DFT results

- slab model of the cubic ZrO2 (110) surface (Fm-3m, free-standing, 8 cation layers), with 3 H2O taken up on each face per 36 Å² cell: r2SCAN+rVV10 (remark: not checked against measurements; the film left that phase as it relaxed, and what it became depends on the search; some molecules are loosely bound and turn easily; sensitive to the arrangement of H) interlayer spacing between cation layers 1 and 2 (numbered from the surface with the higher vacuum level) 1.658 Å, interlayer spacing between cation layers 2 and 3 (numbered from the surface with the higher vacuum level) 2.032 Å, interlayer spacing between cation layers 3 and 4 (numbered from the surface with the higher vacuum level) 1.653 Å, interlayer spacing between cation layers 4 and 5 (numbered from the surface with the higher vacuum level) 2.033 Å, interlayer spacing between cation layers 5 and 6 (numbered from the surface with the higher vacuum level) 1.655 Å, interlayer spacing between cation layers 6 and 7 (numbered from the surface with the higher vacuum level) 2.021 Å
- Pbcn Hf0.5Zr0.5O2 (110) slab in vacuum (4 cation layers), indexed on a 5.0 × 5.7 × 5.2 Å cell, Hf and Zr in alternate planes, with 3 H2O taken up on each face per 39 Å² cell: r2SCAN+rVV10 (remark: not checked against measurements; it may have no barrier to the lower form; some molecules are loosely bound and turn easily; sensitive to the arrangement of H; only metastable) interlayer spacing between cation layers 1 and 2 (numbered from the surface with the higher vacuum level) 3.729 Å, interlayer spacing between cation layers 2 and 3 (numbered from the surface with the higher vacuum level) 3.742 Å, interlayer spacing between cation layers 3 and 4 (numbered from the surface with the higher vacuum level) 3.729 Å
- free-standing 8-cation-layer film of hexagonal P-3m1 La2O3 with (11-20) faces, indexed on a 3.9 × 3.9 × 6.1 Å cell, with 2 HF taken up on each face per 41 Å² cell: r2SCAN+rVV10 (remark: not checked against measurements) interlayer separation Δz between cation planes 1 and 2 (plane 1 at the surface, two-face average) 1.996 Å, interlayer separation Δz between cation planes 2 and 3 (plane 1 at the surface, two-face average) 1.967 Å, interlayer separation Δz between cation planes 3 and 4 (plane 1 at the surface, two-face average) 1.974 Å, interlayer separation Δz between cation planes 4 and 5 (plane 1 at the surface, two-face average) 1.953 Å
- freestanding HfO2 membrane with (101) faces and 8 cation layers, derived from the polar oIII polymorph (Pca2_1), polar axis c, at -1.5% biaxial strain, bare: r2SCAN+rVV10 (remark: not checked against measurements; it may have no barrier to the lower form; only metastable) out-of-plane distance between metal-ion layers 1 and 2, numbered from the positively poled face 1.842 Å, out-of-plane distance between metal-ion layers 2 and 3, numbered from the positively poled face 1.758 Å, out-of-plane distance between metal-ion layers 3 and 4, numbered from the positively poled face 1.784 Å, out-of-plane distance between metal-ion layers 4 and 5, numbered from the positively poled face 1.895 Å, out-of-plane distance between metal-ion layers 5 and 6, numbered from the positively poled face 1.898 Å, out-of-plane distance between metal-ion layers 6 and 7, numbered from the positively poled face 1.949 Å
- substrate-free film of 8 cation planes cut parallel to (100) from a halite-type GaN crystal (Fm-3m), 2×2 cell, with 2 H2O taken up on each face per 36 Å² cell: r2SCAN+rVV10 (remark: not checked against measurements; it may have no barrier to the lower form; only metastable) interlayer separation Δz between cation planes 1 and 2 (plane 1 at the surface, two-face average) 2.502 Å, interlayer separation Δz between cation planes 2 and 3 (plane 1 at the surface, two-face average) 2.107 Å, interlayer separation Δz between cation planes 3 and 4 (plane 1 at the surface, two-face average) 2.103 Å, interlayer separation Δz between cation planes 4 and 5 (plane 1 at the surface, two-face average) 2.109 Å